First-principles data

Zr6TiSb2 [P-62m] by DFT (r2SCAN) → plasma frequency 1.36 eV, rms Fermi velocity 1.94 ×10⁵ m/s, resistivity times mean free path 59.6 ×10⁻¹⁶ Ω m², lowest plasma frequency 1.26 eV, highest plasma frequency 1.53 eV, resistivity times mean free path along best axis 46.5 ×10⁻¹⁶ Ω m²
monoclinic Th8HfS17 [C2/m] by DFT (r2SCAN) → states at the Fermi level per eV per atom of its element (Th 6d) 0.34, states at the Fermi level per eV per atom of its element (Th 5f) 0.25, states at the Fermi level per eV per atom of its element (Hf 5d) 1.25, states at the Fermi level per eV per atom of its element (S 3p) 0.020